First-principles data

| Crystal | Symmetry | System | Theory | Radial distance R of the 2 nearest O atoms from Na [angstrom] | Na–O bond-stretching stiffness for each of the 2 O atoms closest to Na [eV/Å²] | Interatomic distance r(Na–O) to the 3rd through 4th closest O atoms [angstrom] | k_stretch(Na–O) for the 3rd–4th nearest O [eV/Å²] | Na–O distance (5th to 6th nearest O atoms) [angstrom] | Na–O stretching force constant for the 5th to 6th nearest O atoms [eV/Å²] |
|---|---|---|---|---|---|---|---|---|---|
| bixbyite In2O3 | Ia-3 | Na on In's site, C2-symmetric In site, charge -2 | DFT-PBEsol | 2.24 | 2.2 | 2.36 | 1.0 | 2.40 | 0.7 |